{"compound": "hafnium oxysulfide (HfOS)", "space_group": "P2_13", "method": "LDA", "theoretical electronic band gap [eV]": 2.63}